Computed values

palladium (No. 225), N interstitial (N_i), global minimum before adding zero-point vibrational energy, nitrogen 4-coordinated by palladium by DFT (r2SCAN) (remark: run without spin, though r2SCAN would give the crystal moments; rough, from a coarse k-mesh) → relaxation volume 11.7 Å³
theta-aluminum oxide, H interstitial (H_i), in the lowest-lying minimum on its diffusion path by DFT (r2SCAN) (remark: not checked against measurements) → relaxation volume (charge +1, Fermi level at the valence band top) 2.5 Å³, relaxation volume (charge +1, Fermi level at the conduction band bottom) 9.7 Å³
diamond (carbon), substitutional As dopant adjacent to a substitutional Al dopant (AsC–AlC), lowest-energy configuration for each charge state by DD-r²SCAN (remark: the pair may not be bound) → relaxation volume (charge +1, Fermi level at the valence band top) 18.6 Å³, relaxation volume (charge +1, Fermi level at the conduction band bottom) 19.5 Å³, slope of the formation energy with tensile biaxial strain in the (001) plane (charge +1, Fermi level at the valence band top) -972 meV/%, slope of the formation energy with tensile strain under uniaxial stress along [110] (charge +1, Fermi level at the valence band top, minimum over orientations) -602 meV/%, slope of the formation energy with tensile strain under uniaxial stress along [110] (charge +1, Fermi level at the valence band top, maximum over orientations) -360 meV/%
gallium arsenide, As vacancy adjacent to a N dopant on an As site (VAs–NAs), lowest-energy configuration for each charge state by hybrid DFT (HSE06) → relaxation volume (charge -1, Fermi level at the valence band top) -53.1 Å³, relaxation volume (charge -1, Fermi level at the conduction band bottom) -72.0 Å³, slope of the formation energy with tensile biaxial strain in the (001) plane (charge -1, Fermi level at the valence band top, minimum over orientations) 174 meV/%, slope of the formation energy with tensile biaxial strain in the (001) plane (charge -1, Fermi level at the valence band top, maximum over orientations) 453 meV/%, slope of the formation energy with tensile strain under uniaxial stress along [110] (charge -1, Fermi level at the valence band top, minimum over orientations) 72 meV/%, slope of the formation energy with tensile strain under uniaxial stress along [110] (charge -1, Fermi level at the valence band top, maximum over orientations) 222 meV/%
monoclinic ZrO2 (P21/c), interstitial O, in its lowest form at each charge by hybrid DFT (HSE06) (remark: not checked against measurements) → relaxation volume (charge 0) 3.1 Å³, slope of the formation energy with tensile biaxial strain in the (001) plane (charge 0) -41 meV/%, slope of the formation energy with tensile strain under uniaxial stress along [100] (charge 0) -5 meV/%
β-Ga2O3 (C2/m), Mg on Ga's site next to a vacancy of Ga, in the lowest form on its migration path by DFT (PBEsol) (remark: the pair may not be bound; a rival form or path lies close; not checked against measurements) → relaxation volume (charge -4, Fermi level at the valence band top) 8.5 Å³, relaxation volume (charge -4, Fermi level at the conduction band bottom) -20.7 Å³
gallium nitride, O interstitial (O_i), lowest-energy configuration for each charge state by DD-r²SCAN (remark: not checked against measurements) → relaxation volume (charge -2, Fermi level at the valence band top) 10.6 Å³, relaxation volume (charge -2, Fermi level at the conduction band bottom) -1.5 Å³, slope of the formation energy with tensile biaxial strain in the (001) plane (charge -2, Fermi level at the valence band top) -136 meV/%, slope of the formation energy with tensile strain under uniaxial stress along [100] (charge -2, Fermi level at the valence band top) -46 meV/%
3C-silicon carbide, Au interstitial (Au_i), in the lowest-lying minimum on its diffusion path by DFT (r2SCAN) (remark: not checked against measurements) → relaxation volume (charge +1, Fermi level at the valence band top) 17.9 Å³, relaxation volume (charge +1, Fermi level at the conduction band bottom) 17.4 Å³